Simulation summary

formula; symmetry; system; experiment; functional; remark; result
AlHBrI; P-3m1; -; -; LDA; -; N(E) within ~0.2 eV of EF 0.228 states/eV per atom
CoNi5Si6 (cobalt nickel silicide); Pmm2; -; -; LDA; -; volume 11 Å³/atom
Pt-Au-Ag-In compound PtAu2AgIn2; R3m; under an applied pressure of 4.5 GPa; -; GGA-PBEsol; -; volume 20 Å³/atom
Cd3Sn2SeTe4; Imm2; -; -; r²SCAN; -; "ρ_calc 6.742 g/cc; mean nearest-neighbour (NN) spacing 3.001 angstrom; length of lattice vector a 4.317 angstrom; unit-cell edge length b 6.173 angstrom; c-axis length 21.52 angstrom; average distance from the Cd site to its 6 nearest neighbors 3.045 angstrom"
Ag5Cu3; I4mm; -; -; GGA-PBEsol; -; bulk modulus B 133 GPa
V4Co5Sb5; I-4; +2% biaxial strain in the (100) plane, other dimensions held; -; PET-OMat-S (machine-learned potential); -; "strain energy 11.64 meV atom⁻¹; mean in-plane stress σ∥ (positive = tensile) 5.147 GPa"
ZrVSi (zirconium vanadium silicide); P-62m; -; -; HSE; -; calculated electronic band gap 0.0 eV
hcp Fe; -; moments aligned in the same direction; Fe (Im-3m): saturation moment per atom = 2.22 μB (ground state); MGGAC; -; net magnetic moment μ 2.6 μB per atom
SiSe; Fm-3m; -; -; rev-vdW-DF2; -; θD from elastic constants 397.0 K
Ti-Au-Al compound Ti4AuAl3; P4/mmm; -; -; HSE; -; N(E) within ~0.2 eV of EF 0.622 states/eV per atom
Mo-Pd compound MoPd4; I4/m; +1% equibiaxial strain in (001); -; r²SCAN; -; out-of-plane strain ε⊥ for the (001) orientation -1.253 %
PdAg2Se (palladium silver selenide); Cmcm; -0.75% equibiaxial strain in (001); -; HSE; -; calculated electronic band gap 0.0 eV
Sr2Pt4Si3 (strontium platinum silicide); I-4m2; -3% equibiaxial strain in (100); -; r²SCAN; -; "N(E) within ~0.2 eV of EF 0.559 states/eV per atom; strain energy 19.10 meV atom⁻¹; mean in-plane stress σ∥ (positive = tensile) -5.382 GPa"
C16H28CuN2O2; C2/c; -0.75% biaxial strain in the (100) plane; -; HSE06+D3; -; maximum distance from C to its first-shell neighbors 1.505 angstrom
C2H6Cd; P2_1/c; [010]–[100] shear strain: +2.25%; -; sX-LDA; -; calculated electronic band gap 4.0 eV
MgZn2SeTe2; P3m1; -; -; TASK; -; conduction-band effective mass 0.19 m0
anti-ThCr2Si2-type Er2BiO2; I4/mmm; at 2.5 GPa; -; r²SCAN+SOC; -; net magnetic moment μ 1.1 μB per atom
InAl3S4; P63mc; +3% biaxial strain in the (0001) plane; -; HSE06+D3; doubtful: two programs disagree under rev-vdW-DF2; strain energy 15.78 meV atom⁻¹
Pt-Ti-Al compound Pt5Ti2Al7; Cmmm; -; -; EAM (force field); doubtful: it relaxed to a cell whose proportions differ from the given one's by over 8%; "arithmetic mean of the Voigt and Reuss shear moduli 41.91 GPa; Young's modulus E in the Hill approximation 115.2 GPa; isotropic Poisson ratio (VRH) 0.374; vL (polycrystal) 4.666 km/s; transverse elastic wave velocity in the polycrystal 2.093 km/s; θD from elastic constants 281.2 K"
VS3 (vanadium sulfide); P-1; -; -; optB88-vdW; -; net magnetic moment μ 0.0 μB per atom
Au-Ag-Zn-In compound Au3Ag4Zn2In3; P3m1; -; -; GGA-PBEsol; -; N(E) within ~0.4 eV of EF 0.267 states/eV per atom
AlAsSiS; P3m1; -; -; PBEsol+D3(BJ); without LO-TO splitting; ω_max(Γ) 510 cm⁻¹
LaSnO2Br; Fmm2; -; -; r²SCAN; -; volume 20 Å³/atom
NbSbTe; P4/nmm; -; -; PET-OMat-S (machine-learned potential); -; volume 24 Å³/atom
CsHgAlCl6 (cesium mercury aluminum chloride); P312; -; -; TASK; -; calculated electronic band gap 3.8 eV
C3H3IN2O3; P2_1/m; -; -; LDA; -; calculated min. direct gap 2.737 eV
MgSi2O5; Cmcm; -; -; MACE-MPA-0 (machine-learned potential); -; formation energy -2.7 eV per atom
KCa2BiO5 (potassium calcium bismuth oxide); Immm; -; -; r²SCAN; -; volume 15 Å³/atom
CdZn3S3Se; Pmm2; -; -; revPBE0; -; calculated min. direct gap 3.329 eV
U4B3C5; Pmm2; ε_[100] = +3.6%, uniaxial; -; r²SCAN; -; "N(E) within ~0.4 eV of EF 1.206 states/eV per atom; strain energy 10.24 meV atom⁻¹; uniaxial stress (tension positive) 7.244 GPa"
Fe-Pd-Pt-Ni compound Fe3Pd2Pt4Ni3; P2/m; -; -; PET-OMat-S (machine-learned potential); -; lowest optical phonon frequency at Γ (imaginary shown as negative) 71.03 cm⁻¹
CaZrIrAl; F-43m; -; -; rSCAN; -; formation energy -0.5 eV per atom